Relaxed structures from a DFT study of an O vacancy near the interface of amorphous Al2O3 on amorphous SiO2

They can include metastable forms and reference structures, such as a clean host or a free molecule. Learned potentials proposed many of the starting structures, and made any amorphous part.

A reaction's end (Al52H2O147Si35), relaxed in r2SCAN:
236
Lattice="11 0 0 0 11 0 0 0 24.3453" pbc="T T T"
O 2.942 6.337 0.097
Al 2.449 8.186 0.067
Si 7.15 7.264 0.238
Al 2.681 2.927 0.363
O 4.263 8.628 0.385
O 1.201 1.952 0.549
Si 8.939 5.038 0.461
O 2.403 10.125 0.644
Al 5.995 4.657 0.65
Al 1.004 0.185 0.772
Al 10.663 2.784 0.948
O 9.509 1.566 1.217
O 7.683 4.268 1.226
O 6.095 6.414 1.192
Al 9.856 7.693 1.219
O 8.087 8.205 1.232
Al 3.897 9.948 1.597
O 5.042 0.306 1.657
H 3.458 2.082 1.651
O 2.752 4.223 1.655
O 9.607 5.961 1.674
O 1.843 7.735 1.711
Al 2.446 6.006 1.906
O 5.44 3.959 2.156
Al 8.529 1.216 2.545
O 0.032 3.591 2.5
O 0.705 10.768 2.512
O 10.511 8.507 2.571
Al 3.908 3.304 2.728
O 7.465 10.816 2.66
Al 1.316 9.043 2.814
Al 7.4 9.077 2.767
Al 5.454 6.739 2.886
O 5.794 8.438 2.89
Al 7.148 4.032 3.04
Al 10.334 5.15 3.072
Al 5.886 0.894 3.209
O 7.157 2.216 3.186
O 3.744 6.354 3.15
O 3.123 9.743 3.166
O 1.312 5.491 3.439
O 4.52 1.988 3.827
Al 1.216 3.599 3.838
O 8.809 4.247 3.789
Al 0.355 0.698 3.935
O 9.68 1.317 3.928
O 6.412 5.585 3.921
O 1.642 1.876 4.128
O 8.361 8.454 4.082
O 2.971 3.886 4.298
O 10.013 6.325 4.297
Al 10.169 8.045 4.318
O 0.973 8.496 4.491
O 5.571 10.764 4.62
Al 2.905 5.726 4.671
Al 3.904 10.154 4.673
Al 3.269 2.142 5.106
Al 9.431 2.492 5.236
O 10.983 3.486 5.277
Al 9.055 5.271 5.377
O 0.261 10.786 5.476
O 3.526 8.72 5.641
O 3.061 0.385 5.669
O 4.322 5.64 5.744
Al 6.144 5.949 5.726
Al 7.85 8.246 5.789
O 7.926 6.426 6.035
Al 1.829 8.272 5.975
O 1.947 6.538 6.144
O 6.038 7.741 6.118
O 7.962 10.078 6.112
Al 6.472 0.04 6.183
O 8.483 3.688 6.15
O 9.809 8.348 6.177
Al 9.668 10.512 6.403
Al 1.603 0.081 6.61
O 9.611 1.35 6.599
O 6.581 1.681 6.569
O 3.516 2.916 6.713
O 10.282 5.537 6.698
Al 4.694 8.512 6.924
Al 10.948 3.985 6.999
O 6.079 4.578 6.96
Al 7.131 3.179 7.136
Al 4.316 4.543 7.229
O 5.573 10.003 7.237
O 1.654 9.455 7.381
O 1.54 4.225 7.64
Al 9.823 6.972 7.606
O 1.28 1.437 7.675
Al 1.842 5.94 7.875
O 10.044 10.576 8.146
Al 10.517 1.362 8.291
Al 2.499 2.796 8.25
O 3.565 5.893 8.308
O 10.145 3.151 8.358
O 0.453 6.976 8.462
O 8.756 8.159 8.516
O 3.987 8.775 8.557
O 8.716 5.728 8.741
O 7.361 3.321 8.938
O 4.245 3.639 8.967
Al 2.406 9.377 9.036
Al 5.683 9.647 8.991
Al 8.899 9.76 9.201
Al 8.979 4.08 9.331
O 7.289 10.433 9.306
Al 7.742 7.03 9.402
O 6.215 7.948 9.612
O 5.025 0.161 9.702
Al 5.83 3.67 9.816
O 1.914 2.731 9.929
O 2.396 10.865 9.969
O 10.82 1.07 10.149
Al 3.73 5.344 10.107
O 1.758 5.455 10.105
Al 0.669 6.879 10.239
O 1.884 8.206 10.322
O 5.624 5.311 10.377
Al 6.645 0.684 10.503
Al 1.558 1.248 10.817
O 9.51 9.903 10.802
O 8.276 1.261 10.902
O 9.778 4.175 10.879
O 5.903 2.434 11.094
O 7.775 6.766 11.132
O 3.998 6.87 11.119
Al 4.009 10.849 11.102
Si 9.637 0.45 11.175
Al 5.857 6.992 11.216
O 10.314 7.275 11.177
Al 1.509 3.972 11.252
Si 2.934 7.99 11.627
O 3.31 4.166 11.666
O 3.698 9.332 11.856
O 5.796 10.943 11.928
O 3.059 0.986 12.068
Si 9.05 7.097 12.142
O 0.931 2.393 12.189
O 7.587 4.003 12.219
Si 9.169 4.31 12.378
O 0.895 5.011 12.545
Si 6.425 2.99 12.59
O 10.175 0.643 12.688
O 2.008 7.409 12.794
O 6.016 7.787 12.783
O 9.252 5.771 13.041
O 8.585 8.28 13.132
Si 10.773 2.022 13.309
O 5.299 3.897 13.316
Si 3.692 4.041 13.266
O 9.727 3.22 13.4
Si 6.085 0.267 13.49
O 6.845 1.716 13.498
Si 1.626 6.006 13.556
Si 3.225 1.116 13.704
Si 7.089 8.437 13.791
O 3.105 2.704 13.993
O 3.048 5.316 14.032
O 6.895 10.043 14.108
O 4.644 0.514 14.177
O 2.121 0.223 14.456
O 0.136 1.741 14.848
O 0.652 6.413 14.755
O 7.058 7.75 15.252
Si 1.049 0.645 15.602
Si 10.977 6.531 16.201
O 0.242 10.385 16.163
O 9.798 5.441 16.438
O 10.342 8.005 16.44
O 1.821 1.337 16.814
Si 6.878 7.858 16.849
O 5.405 7.303 17.224
O 1.149 6.292 17.274
Si 10.693 9.344 17.276
O 7.101 9.432 17.31
O 8.173 1.196 17.629
O 7.805 6.74 17.562
O 1.73 3.76 17.682
Si 8.84 5.523 17.755
O 3.219 8.333 17.93
O 8.183 4.022 17.952
Si 1.872 2.232 18.137
O 9.452 9.978 18.072
Si 7.972 10.597 18.097
Si 1.873 5.258 18.26
O 3.433 5.7 18.267
Si 4.237 7.12 18.29
O 0.726 8.972 18.447
Si 8.008 2.535 18.608
O 3.3 1.978 18.857
O 9.753 6.053 18.989
Si 2.214 8.967 19.018
O 0.737 1.748 19.21
O 6.518 2.288 19.236
O 2.626 10.481 19.3
O 7.282 10.772 19.567
O 1.13 5.265 19.71
O 4.753 7.255 19.838
Si 3.323 0.773 19.944
O 9.044 2.473 19.877
Si 6.333 0.958 20.17
O 4.83 0.409 20.263
Si 10.686 5.767 20.283
O 2.355 8.044 20.347
Si 0.783 1.401 20.814
O 9.777 4.731 21.115
Si 3.685 7.434 21.058
O 10.937 0.099 21.236
O 2.365 1.218 21.193
Si 9.582 3.165 21.258
O 10.969 6.915 21.345
O 0.055 2.591 21.623
O 6.644 1.359 21.674
O 3.439 6.056 21.86
O 4.277 8.528 22.09
O 9.913 9.014 22.225
O 8.535 2.914 22.464
Si 0.014 7.885 22.629
Si 10.129 10.569 22.556
O 8.706 0.303 22.779
Si 7.717 1.57 22.848
O 1.528 8.324 22.964
O 2.57 3.949 23.312
Si 3.481 5.263 23.277
O 6.482 8.138 23.447
Si 5.115 9.008 23.353
O 5.353 10.559 23.368
O 5.009 4.794 23.63
H 4.041 1.916 23.895
O 8.057 6.089 23.905
O 10.929 10.651 23.93
O 10.479 7.301 24.042
O 6.84 1.794 24.195
Al 5.321 0.971 24.332
O 10.087 4.095 24.295

A reaction's end (Al52H2O147Si35), relaxed in r2SCAN:
236
Lattice="11 0 0 0 11 0 0 0 24.3453" pbc="T T T"
Al 2.385 8.453 0.034
Al 2.794 2.652 0.069
O 2.912 6.346 0.225
Si 7.15 7.397 0.238
O 1.12 1.932 0.33
Si 8.97 5.174 0.404
O 4.19 8.758 0.391
Al 6.057 4.742 0.574
O 2.331 10.291 0.589
Al 0.848 0.239 0.763
Al 10.623 2.833 0.756
O 9.49 1.612 1.152
O 7.73 4.359 1.153
O 6.115 6.504 1.175
Al 9.882 7.785 1.221
O 8.117 8.297 1.236
Al 3.822 10.136 1.562
O 5.006 0.427 1.7
O 9.635 6.042 1.655
O 1.834 8.006 1.685
O 2.826 3.405 1.766
Al 2.434 6.382 1.929
O 5.521 4.093 2.108
O 0.012 3.559 2.339
Al 8.543 1.284 2.522
O 0.661 10.913 2.535
O 10.525 8.579 2.595
O 7.491 10.864 2.687
Al 7.449 9.12 2.798
Al 4.171 3.407 2.869
Al 5.514 6.788 2.889
Al 1.278 9.226 2.863
Al 7.236 4.112 2.983
Al 10.399 5.131 2.995
O 1.363 5.471 3.018
O 5.855 8.471 2.951
O 7.156 2.29 3.12
Al 1.605 3.597 3.086
O 3.764 6.444 3.146
Al 5.935 0.912 3.201
O 3.097 9.876 3.152
O 8.849 4.378 3.685
O 9.626 1.363 3.948
O 4.554 2.023 3.851
O 6.412 5.601 3.927
Al 0.341 0.888 3.956
O 1.68 2.033 4.028
O 8.412 8.404 4.072
O 3.077 4.026 4.22
O 10.246 6.274 4.314
Al 10.217 8.01 4.316
O 1.008 8.554 4.496
O 5.59 10.801 4.623
Al 3.041 5.768 4.711
Al 3.917 10.221 4.661
Al 3.213 2.219 5.081
Al 9.183 5.191 5.335
Al 9.397 2.389 5.38
O 10.852 3.361 5.405
O 0.263 10.886 5.463
O 3.034 0.45 5.632
O 3.58 8.744 5.599
Al 6.243 5.93 5.749
O 4.403 5.702 5.79
Al 7.9 8.216 5.78
O 8.36 3.659 6.041
O 8.035 6.39 5.98
Al 1.885 8.297 5.954
O 1.985 6.542 6.077
O 7.979 10.04 6.098
Al 6.5 0.028 6.189
O 6.124 7.711 6.168
O 9.855 8.351 6.171
Al 9.696 10.433 6.425
Al 1.605 0.11 6.604
O 6.542 1.663 6.609
O 9.503 1.245 6.711
O 3.488 2.985 6.68
O 10.312 5.487 6.737
Al 4.739 8.497 6.894
Al 10.967 3.922 7.035
O 6.093 4.598 7.018
Al 7.107 3.165 7.145
O 5.589 9.992 7.229
Al 4.331 4.568 7.258
O 1.692 9.47 7.346
Al 9.814 6.924 7.604
O 1.276 1.441 7.694
O 1.535 4.225 7.69
Al 1.824 5.94 7.821
O 10.116 10.484 8.17
Al 10.505 1.308 8.323
Al 2.507 2.807 8.267
O 3.529 5.884 8.317
O 10.117 3.101 8.374
O 0.466 6.977 8.446
O 8.751 8.123 8.501
O 3.997 8.746 8.521
O 8.711 5.697 8.747
O 7.352 3.298 8.95
O 4.236 3.616 8.959
Al 2.426 9.369 9.017
Al 5.698 9.622 8.98
Al 8.917 9.718 9.207
Al 8.973 4.047 9.345
O 7.308 10.409 9.296
Al 7.739 7.002 9.403
O 6.217 7.928 9.612
O 5.035 0.123 9.704
Al 5.819 3.652 9.821
O 1.912 2.716 9.946
O 2.413 10.852 9.962
Al 3.698 5.338 10.126
O 10.821 1.026 10.169
O 1.743 5.447 10.164
Al 0.671 6.875 10.23
O 1.886 8.205 10.307
O 5.601 5.294 10.375
Al 6.652 0.656 10.499
Al 1.564 1.226 10.823
O 9.495 9.866 10.821
O 8.279 1.232 10.911
O 9.792 4.151 10.885
O 5.896 2.409 11.093
O 7.769 6.74 11.134
O 3.992 6.866 11.117
Al 4.015 10.828 11.109
Si 9.633 0.412 11.195
Al 5.849 6.975 11.212
O 10.307 7.248 11.171
Al 1.496 3.952 11.277
Si 2.921 7.979 11.625
O 3.309 4.148 11.673
O 3.681 9.32 11.874
O 5.799 10.921 11.929
O 3.059 0.964 12.076
Si 9.045 7.07 12.144
O 0.923 2.357 12.199
O 7.588 3.979 12.199
Si 9.171 4.282 12.38
Si 6.428 2.967 12.584
O 0.894 4.951 12.607
O 10.167 0.608 12.707
O 1.984 7.375 12.772
O 6.004 7.774 12.774
O 9.253 5.744 13.041
O 8.573 8.239 13.149
Si 10.764 1.993 13.317
O 5.308 3.879 13.315
Si 3.7 4.029 13.27
O 9.709 3.183 13.402
Si 6.088 0.248 13.491
O 6.85 1.696 13.495
Si 1.634 5.981 13.57
Si 3.228 1.104 13.712
Si 7.071 8.412 13.794
O 3.111 2.693 13.997
O 3.072 5.314 14.034
O 6.897 10.021 14.107
O 4.649 0.499 14.178
O 2.128 0.22 14.483
O 0.684 6.409 14.781
O 0.129 1.726 14.857
O 6.992 7.724 15.254
Si 1.041 0.634 15.618
Si 10.987 6.516 16.217
O 0.231 10.369 16.164
O 9.809 5.421 16.437
O 10.341 7.986 16.445
O 1.784 1.329 16.845
Si 6.85 7.832 16.856
O 1.143 6.281 17.309
O 5.395 7.269 17.291
Si 10.681 9.329 17.277
O 7.085 9.409 17.299
O 7.801 6.717 17.537
O 8.178 1.174 17.619
O 1.66 3.743 17.738
Si 8.839 5.505 17.744
O 8.186 4.003 17.937
O 3.206 8.309 17.962
O 9.433 9.952 18.072
Si 7.955 10.576 18.085
Si 1.814 2.21 18.178
Si 1.843 5.241 18.307
O 3.408 5.674 18.33
Si 4.214 7.096 18.349
O 0.711 8.97 18.454
Si 8.002 2.516 18.592
O 3.248 1.994 18.899
O 9.738 6.049 18.983
Si 2.197 8.974 19.028
O 6.5 2.268 19.189
O 0.696 1.675 19.251
O 2.607 10.491 19.291
O 7.249 10.755 19.545
O 1.094 5.257 19.753
O 9.019 2.463 19.878
O 4.712 7.252 19.902
Si 3.291 0.773 19.967
Si 6.309 0.952 20.141
O 4.804 0.411 20.256
Si 10.64 5.76 20.298
O 2.327 8.09 20.38
H 4.537 3.685 20.598
Si 0.746 1.402 20.872
O 9.687 4.742 21.11
Si 3.652 7.506 21.117
O 2.331 1.189 21.232
Si 9.549 3.167 21.257
H 4.687 3.536 21.309
O 10.872 0.167 21.422
O 10.936 6.909 21.359
O 6.641 1.363 21.632
O 0.06 2.669 21.594
O 3.353 6.178 21.976
O 4.271 8.632 22.105
O 9.841 9.004 22.194
O 8.546 2.854 22.48
Si 10.978 7.911 22.612
Si 10 10.537 22.655
O 8.576 0.261 22.894
Si 7.628 1.574 22.874
O 1.49 8.398 22.925
O 2.529 4.02 23.373
Si 3.439 5.324 23.351
Si 5.071 9.176 23.376
O 5.201 10.737 23.415
O 6.459 8.335 23.512
O 4.991 4.904 23.623
O 8.047 6.228 23.875
O 10.498 7.34 24.047
O 10.74 10.466 24.079
O 6.694 1.917 24.15
O 10.075 4.213 24.18
Al 5.067 1.228 24.329

A reaction's end (Al52H2O147Si35), relaxed in r2SCAN:
236
Lattice="11 0 0 0 11 0 0 0 24.3453" pbc="T T T"
Al 5.346 1.29 0.128
O 0.844 2.02 0.145
O 3.938 9.038 0.242
Si 7.024 7.536 0.252
Si 8.754 5.276 0.444
O 3.048 6.124 0.406
O 2.09 10.624 0.648
Al 10.426 2.918 0.72
Al 5.84 4.878 0.702
Al 0.392 0.413 0.853
H 5.067 2.739 1.055
O 9.623 1.443 1.227
O 7.522 4.468 1.21
O 5.977 6.654 1.158
Al 9.799 7.838 1.198
O 8.043 8.402 1.234
Al 3.631 10.328 1.531
O 2.703 3.27 1.623
O 1.795 8.176 1.582
O 4.981 0.415 1.691
O 9.471 6.117 1.67
Al 2.393 6.55 1.93
O 10.906 3.598 2.287
O 5.326 4.586 2.372
Al 8.487 1.324 2.552
Al 4.178 3.309 2.567
O 10.483 8.59 2.576
O 0.476 10.974 2.61
O 7.426 10.919 2.715
O 1.251 5.527 2.827
Al 7.375 9.157 2.838
Al 10.352 5.21 2.947
Al 5.434 6.776 2.945
Al 1.194 9.32 2.856
O 7.074 2.391 3.029
Al 1.561 3.665 2.968
O 5.809 8.472 3.016
Al 7.162 4.252 3.074
O 3 10.001 3.135
Al 5.885 0.963 3.21
O 3.643 6.645 3.241
O 8.821 4.432 3.693
O 4.49 2.059 3.753
O 1.622 2.108 3.939
Al 0.254 1.007 4.018
O 9.508 1.425 4.001
O 6.513 5.765 4.048
O 3.021 4.087 4.069
O 8.381 8.455 4.087
O 10.22 6.321 4.306
Al 10.184 8.061 4.312
O 0.972 8.611 4.479
Al 3.861 10.309 4.635
O 5.544 10.87 4.631
Al 3.077 5.775 4.716
Al 3.149 2.336 4.982
Al 9.152 5.25 5.332
Al 9.328 2.385 5.48
O 10.851 3.223 5.485
O 0.212 10.964 5.494
O 2.978 0.548 5.585
O 3.564 8.826 5.574
O 4.423 5.701 5.794
Al 6.255 6.003 5.835
Al 7.891 8.284 5.806
Al 1.878 8.335 5.919
O 8.337 3.724 6.06
O 8.085 6.473 6.11
O 1.998 6.578 6.053
O 7.946 10.092 6.114
Al 6.475 0.091 6.192
O 6.12 7.77 6.221
O 9.842 8.425 6.164
Al 9.677 10.44 6.463
Al 1.588 0.162 6.595
O 6.535 1.743 6.554
O 3.443 3.061 6.613
O 10.328 5.477 6.703
O 9.419 1.242 6.802
Al 4.717 8.587 6.872
Al 10.952 3.908 7.058
O 6.098 4.669 7.091
Al 7.092 3.221 7.175
O 5.563 10.071 7.243
Al 4.323 4.582 7.263
O 1.692 9.508 7.32
Al 9.752 6.895 7.579
O 1.263 1.464 7.719
O 1.511 4.248 7.708
Al 1.798 5.963 7.784
O 10.132 10.476 8.201
Al 2.497 2.833 8.255
O 3.495 5.876 8.327
Al 10.492 1.312 8.36
O 10.102 3.109 8.408
O 0.433 6.976 8.428
O 8.743 8.124 8.512
O 3.991 8.764 8.507
O 8.708 5.692 8.764
O 4.233 3.579 8.92
O 7.338 3.301 8.976
Al 2.414 9.39 8.998
Al 5.705 9.629 8.984
Al 8.929 9.713 9.234
O 7.318 10.406 9.307
Al 8.961 4.046 9.381
Al 7.731 7.005 9.418
O 6.21 7.936 9.633
O 5.046 0.129 9.709
Al 5.786 3.647 9.831
O 1.899 2.744 9.944
O 2.415 10.867 9.95
Al 3.661 5.368 10.14
O 10.82 1.03 10.195
O 1.72 5.471 10.203
Al 0.644 6.893 10.211
O 1.867 8.224 10.291
O 5.563 5.29 10.384
Al 6.659 0.652 10.513
Al 1.571 1.247 10.814
O 8.281 1.235 10.929
O 9.793 4.154 10.915
O 9.495 9.87 10.852
O 5.894 2.403 11.103
O 7.752 6.729 11.149
O 3.977 6.894 11.114
Al 4.013 10.833 11.097
Si 9.635 0.417 11.224
Al 5.832 6.974 11.228
O 10.286 7.25 11.174
Al 1.479 3.966 11.288
Si 2.895 7.999 11.617
O 3.303 4.156 11.67
O 3.651 9.34 11.88
O 5.804 10.902 11.934
O 3.084 1.003 12.039
O 0.925 2.361 12.204
O 7.591 3.969 12.225
Si 9.031 7.069 12.156
Si 9.171 4.284 12.409
Si 6.429 2.953 12.596
O 0.896 4.939 12.648
O 10.163 0.621 12.738
O 1.969 7.379 12.764
O 5.988 7.745 12.809
O 9.249 5.75 13.061
O 8.552 8.235 13.165
Si 10.776 2.006 13.336
O 5.305 3.863 13.32
Si 3.7 4.028 13.265
O 9.716 3.191 13.433
Si 6.076 0.231 13.498
O 6.845 1.677 13.505
Si 1.653 5.986 13.578
Si 3.221 1.109 13.677
Si 7.054 8.391 13.827
O 3.099 2.693 13.992
O 3.099 5.326 14.027
O 6.861 9.999 14.139
O 4.63 0.498 14.17
O 2.094 0.191 14.374
O 0.745 6.419 14.817
O 0.168 1.752 14.875
O 7.005 7.707 15.296
Si 1.073 0.61 15.567
O 0.214 10.385 16.134
Si 0.072 6.479 16.263
O 9.87 5.409 16.456
O 10.465 7.956 16.53
O 1.946 1.24 16.751
Si 6.885 7.776 16.904
O 1.21 6.145 17.347
O 5.46 7.145 17.35
Si 10.739 9.351 17.287
O 7.094 9.353 17.372
O 8.204 1.119 17.585
O 7.888 6.697 17.574
O 1.641 3.587 17.786
Si 8.909 5.468 17.767
O 8.265 3.959 17.916
O 3.167 8.044 17.884
Si 1.885 2.042 18.134
O 9.464 9.909 18.087
Si 7.987 10.537 18.106
Si 1.899 5.086 18.334
O 3.48 5.476 18.356
Si 4.242 6.925 18.36
Si 8.072 2.47 18.55
O 0.821 9.127 18.451
O 3.293 1.905 18.923
Si 2.316 8.901 18.942
O 9.796 5.949 19.045
O 0.775 1.312 19.107
O 3.045 10.319 19.073
O 6.567 2.278 19.154
O 7.32 10.776 19.582
O 9.11 2.355 19.821
O 1.166 5.139 19.784
Si 3.424 0.625 19.912
O 4.694 7.19 19.913
Si 6.411 1.006 20.164
Si 10.709 5.605 20.341
O 4.921 0.486 20.388
O 2.338 8.102 20.353
Si 0.809 1.153 20.743
O 2.353 0.809 21.137
O 9.765 4.56 21.142
Si 3.671 7.577 21.128
Si 9.758 2.97 21.19
O 0.328 2.576 21.318
O 10.794 0.096 21.406
O 0.03 6.703 21.449
O 6.811 1.546 21.606
O 4.29 8.827 21.965
O 3.417 6.329 22.105
O 9.865 8.835 22.092
O 9.023 2.428 22.524
Si 10.998 7.794 22.61
Si 9.958 10.354 22.594
Si 7.807 1.396 22.843
O 8.462 10.92 22.801
O 1.47 8.425 22.864
O 2.476 4.078 23.204
Si 4.968 9.37 23.309
Si 3.457 5.335 23.386
O 5.21 10.925 23.372
O 4.986 4.79 23.596
O 6.313 8.487 23.558
H 3.659 1.71 23.919
O 7.932 6.37 23.89
O 10.522 7.331 24.083
O 10.665 10.333 24.053
O 7.009 1.759 24.189
O 9.786 4.26 24.191
Al 2.438 2.748 24.273
Al 2.115 8.938 24.337

A reaction's end (Al52H2O147Si35), relaxed in HSE06:
236
Lattice="11 0 0 0 11 0 0 0 24.3453" pbc="T T T"
Al 2.561 2.759 0.049
Al 2.152 8.902 0.019
Al 5.328 1.237 0.16
O 0.947 2.047 0.257
Si 7.055 7.526 0.301
O 3.971 8.966 0.29
Si 8.813 5.256 0.435
O 3.044 6.128 0.353
Al 5.926 4.908 0.631
O 2.171 10.602 0.656
Al 0.47 0.415 0.849
Al 10.506 2.923 0.809
O 9.672 1.439 1.238
O 7.581 4.443 1.161
O 6.003 6.633 1.212
Al 9.829 7.798 1.233
O 8.081 8.376 1.275
O 1.827 8.147 1.599
Al 3.689 10.266 1.579
O 5.09 0.319 1.746
O 2.661 3.427 1.714
O 9.499 6.094 1.669
Al 2.397 6.485 1.908
Al 4.25 2.89 2.141
O 5.383 4.193 2.127
O 10.901 3.577 2.392
Al 8.543 1.292 2.566
O 10.513 8.544 2.604
O 0.501 10.916 2.59
O 1.21 5.553 2.796
O 7.499 10.886 2.772
Al 7.423 9.14 2.865
Al 1.216 9.272 2.879
O 7.111 2.323 3.03
Al 7.114 4.179 3.009
Al 10.336 5.191 2.969
Al 5.405 6.847 2.963
O 5.831 8.51 3.017
Al 1.559 3.705 3.101
O 3.646 6.577 3.232
O 3.023 9.978 3.168
Al 5.945 0.916 3.271
O 4.449 2.042 3.677
O 8.751 4.45 3.68
O 1.64 2.052 3.921
O 6.348 5.664 3.946
Al 0.294 0.954 3.997
O 9.561 1.404 4.01
O 8.413 8.425 4.104
O 10.229 6.278 4.333
Al 10.207 8.012 4.344
O 2.752 4.135 4.382
O 0.98 8.594 4.51
Al 3.86 10.35 4.672
O 5.558 10.871 4.68
Al 3.043 5.802 4.782
Al 3.143 2.403 4.981
Al 9.143 5.212 5.338
Al 9.371 2.384 5.471
O 10.845 3.296 5.463
O 0.237 10.938 5.498
O 2.989 0.582 5.607
O 3.568 8.858 5.599
O 4.405 5.747 5.837
Al 6.224 5.973 5.774
Al 7.899 8.238 5.81
O 8.012 6.415 5.999
Al 1.886 8.374 5.96
O 8.351 3.686 6.062
O 1.999 6.634 6.123
O 7.976 10.058 6.12
Al 6.51 0.059 6.23
O 6.116 7.757 6.182
O 9.845 8.361 6.196
Al 9.694 10.441 6.468
Al 1.603 0.187 6.606
O 6.573 1.702 6.589
O 3.502 3.022 6.679
O 10.295 5.495 6.734
O 9.462 1.24 6.787
Al 4.733 8.568 6.877
O 6.091 4.631 7.033
Al 10.964 3.94 7.053
Al 7.095 3.203 7.165
Al 4.331 4.585 7.278
O 5.601 10.032 7.267
O 1.701 9.54 7.351
Al 9.809 6.923 7.625
O 1.265 1.484 7.723
O 1.528 4.265 7.702
Al 1.829 5.976 7.83
O 10.128 10.487 8.204
Al 2.508 2.846 8.256
O 3.522 5.888 8.348
Al 10.503 1.326 8.352
O 10.112 3.123 8.397
O 0.456 6.976 8.473
O 8.756 8.131 8.525
O 4 8.761 8.511
O 8.707 5.713 8.761
O 7.342 3.32 8.966
O 4.248 3.63 8.976
Al 2.434 9.392 9.015
Al 5.71 9.613 9.004
Al 8.933 9.721 9.237
O 7.319 10.394 9.332
Al 8.963 4.065 9.357
Al 7.743 7.016 9.427
O 6.218 7.928 9.642
O 5.056 0.117 9.725
O 1.926 2.746 9.947
Al 5.816 3.657 9.853
O 2.425 10.866 9.966
Al 3.703 5.35 10.139
O 10.83 1.04 10.185
O 1.75 5.466 10.206
Al 0.674 6.888 10.254
O 1.894 8.219 10.309
O 5.604 5.297 10.409
Al 6.664 0.642 10.528
Al 1.581 1.251 10.808
O 9.517 9.876 10.846
O 8.288 1.228 10.92
O 9.747 4.17 10.906
O 5.916 2.407 11.119
O 4.001 6.882 11.125
Al 4.018 10.829 11.107
Si 9.646 0.423 11.208
O 7.777 6.754 11.157
Al 5.854 6.971 11.238
O 10.316 7.261 11.205
Al 1.523 3.966 11.295
Si 2.926 7.987 11.626
O 3.326 4.155 11.695
O 3.675 9.331 11.884
O 5.805 10.908 11.95
O 3.091 1 12.046
O 0.936 2.368 12.192
Si 9.05 7.079 12.168
O 7.577 3.978 12.276
Si 9.157 4.293 12.406
Si 6.428 2.946 12.621
O 0.915 4.946 12.637
O 10.174 0.631 12.718
O 2.001 7.371 12.776
O 6.005 7.738 12.817
O 9.255 5.753 13.064
O 8.564 8.237 13.182
Si 10.78 2.014 13.311
Si 3.702 4.016 13.29
O 9.729 3.201 13.415
O 5.301 3.84 13.356
Si 6.073 0.227 13.512
O 6.843 1.669 13.525
Si 1.662 5.982 13.584
Si 3.223 1.099 13.68
Si 7.064 8.39 13.832
O 3.095 2.679 14.001
O 3.091 5.307 14.056
O 6.859 9.994 14.145
O 4.627 0.489 14.183
O 2.089 0.177 14.358
O 0.154 1.744 14.849
O 0.736 6.419 14.81
O 7.008 7.708 15.3
Si 1.067 0.614 15.537
O 0.227 10.399 16.142
Si 0.055 6.503 16.25
O 9.856 5.434 16.462
O 10.451 7.982 16.511
O 1.944 1.291 16.689
Si 6.877 7.786 16.902
O 1.19 6.194 17.341
O 5.451 7.155 17.341
Si 10.73 9.367 17.282
O 7.086 9.362 17.365
O 8.168 1.139 17.587
O 7.874 6.713 17.586
O 1.596 3.643 17.729
Si 8.891 5.483 17.767
O 8.234 3.978 17.902
O 3.152 8.026 17.872
Si 1.842 2.1 18.057
O 9.452 9.94 18.067
Si 7.967 10.553 18.094
Si 1.878 5.122 18.307
O 3.465 5.476 18.326
Si 4.234 6.918 18.343
O 0.807 9.122 18.449
Si 8.039 2.493 18.544
O 3.243 1.958 18.856
Si 2.32 8.923 18.903
O 3.045 10.352 18.908
O 0.701 1.385 18.998
O 9.773 5.949 19.052
O 6.547 2.299 19.173
O 7.278 10.784 19.559
Si 3.381 0.642 19.782
O 9.08 2.401 19.808
O 1.158 5.173 19.764
O 4.683 7.171 19.896
Si 6.369 1.007 20.149
O 4.858 0.519 20.322
Si 10.707 5.637 20.337
O 2.385 8.202 20.354
Si 0.719 1.151 20.616
O 2.26 0.758 20.967
Si 3.676 7.567 21.117
Si 9.722 3 21.181
O 9.793 4.586 21.156
O 10.707 0.085 21.255
O 0.276 2.54 21.297
O 0.029 6.745 21.436
O 6.741 1.468 21.623
O 3.363 6.298 22.05
O 4.351 8.748 22.006
O 9.874 8.862 22.111
O 8.918 2.504 22.486
Si 9.976 10.399 22.545
Si 0.005 7.819 22.619
H 2.68 1.559 22.726
Si 7.774 1.412 22.838
O 8.492 10.968 22.814
O 1.484 8.421 22.889
O 2.647 3.99 23.213
H 3.018 1.207 23.308
Si 3.509 5.339 23.354
Si 4.97 9.331 23.354
O 5.06 10.912 23.397
O 5.078 4.922 23.524
O 6.354 8.529 23.645
O 7.945 6.36 23.915
O 10.776 10.451 23.943
O 10.517 7.354 24.086
O 6.97 1.737 24.194
O 9.874 4.241 24.223
